Calculated properties

compound, symmetry, case, method, remark, result
monoclinic ZrO2, P21/c, "C on O's site next to Sr on Zr's site, charge -1, spin 1/2, on the O site with 3 Zr at a mean 2.09 Å, about C1 symmetry, nucleus: O with 3 Zr at 2.07 to 2.10 Å, 2.76 Å from the atom with the most spin", PBEsol on HSE06 geometries, "the sign means little, as η is near 1", ¹⁷O nuclear quadrupole coupling e²Qq/h -0.72 MHz
sapphire (Al2O3), -, "vacancy on the oxygen sublattice adjacent to a calcium substitutional on aluminum, charge 0, spin 1/2, about C1 symmetry, nucleus: O with 4 Al at 1.87 to 2.04 Å, 1.95 Å from the atom with the most spin", r2SCAN on HSE06 geometries, -, ¹⁷O nuclear quadrupole coupling e²Qq/h 1.40 MHz; N↑ − N↓ in the atom's Voronoi cell 0.032 electrons